Calculated properties

compound, symmetry, case, method, remark, result
Cl6 Cs2 Ge1 Hg1, "Amm2, no. 38", "neutral interstitial Cu atom, periodic cell with 30 atoms", PBEsol, -, density of states within about 0.4 eV of the Fermi level 0.053 states/eV per atom
Fe1 Li1 P1, "P4/nmm, no. 129", "Mn substitutional on Fe, substitution level 1/8", SCAN, doubtful, density of states within about 0.4 eV of the Fermi level 0.379 states/eV per atom; spin polarisation near the Fermi level -0.30 %; net spin moment of the cell 2.99 μB; largest spin moment on one atom 2.122 μB
Al4 Cu1 Pt1, "I422, no. 97", -, PBE, -, density of states within about 0.4 eV of the Fermi level 0.377 states/eV per atom
NbMoS3Se, P3m1, "Br substituting for Se, 1 in 4", PBE+D3(BJ), -, density of states within about 0.4 eV of the Fermi level 0.284 states/eV per atom